Computed values

scandium tantalum lead germanide (ScTaPbGe₃) [C2, no. 5] by PET-OMAD-S (machine-learned potential) (remark: doubtful: the cell and its end members may not have kept one structure) => energy of mixing ΔE_mix (reference states: ScTaGe₄ and ScTaPb₄, both in space group F222) 105.6 meV per atom
scandium tantalum lead germanide (ScTaPb₂Ge₂) [C2, no. 5] by DFT (LDA) (remark: doubtful: it includes the strain energy of another functional's geometry) => energy of mixing ΔE_mix (reference states: ScTaGe₄ and ScTaPb₄, both in space group F222) 88.81 meV per atom